DFT results

We ran HSE on tetragonal CsNaH2 (P4/nmm) and found that its calculated smallest direct gap is 4.05 eV.

We ran HSE on cubic NaTl2BiF6 (Fm-3m) and found that its calculated smallest direct gap is 4.99 eV.

We ran r²SCAN+U on monoclinic Na2Ni2TiO5 (Pm) and found that its calculated smallest direct gap is 0.82 eV.

When cubic Cs2CuSbCl6 (Fm-3m) is calculated with HSE, the calculated smallest direct gap is 2.83 eV.

When NaCaBN2 (Cmcm) is calculated with HSE, the calculated smallest direct gap is 3.29 eV and the ρ is 2.50 g/cm3.

We ran r²SCAN on KN3 (R-3m) and found that its calculated smallest direct gap is 4.94 eV.

When rhombohedral Sr2SeS (R-3m) is calculated with HSE, the calculated smallest direct gap is 3.73 eV.

We ran HSE on Rb2MoO2S2 (C2/c) and found that its calculated smallest direct gap is 3.16 eV.

We ran HSE on orthorhombic Na5CuO2(CO3) (Pmm2) and found that its calculated smallest direct gap is 3.17 eV, its ρ is 2.49 g/cm3 and its energy relative to the most stable decomposition products is 20 meV per atom.

We ran HSE on monoclinic Tl4SnSBr4 (Pm) and found that its calculated smallest direct gap is 2.09 eV.

When orthorhombic LiScGe2O6 (Pmn2_1) is calculated with HSE, the calculated smallest direct gap is 5.17 eV.

We ran r²SCAN+rVV10 on monoclinic (H3O)UO2(PO4)·3H2O (P2_1) and found that its calculated smallest direct gap is 2.91 eV.